Crystal; Space group; Theory; Energy of formation [eV/atom]
Sc3TeSe3; I4132, #214; DFT-r2SCAN; -1.77